DFT results

Compound  Symmetry  Method  Misfit strain for the best symmetry-preserving match to InP(001) [%]  Epitaxial strain on InP(001) (best simple symmetry-preserving lattice match) [%]  Lattice mismatch strain with the InP(001) substrate at the best simple match [%]
CuIn3Sb2Te2  P-4m2  r2SCAN meta-GGA  8.0  8.0  8.0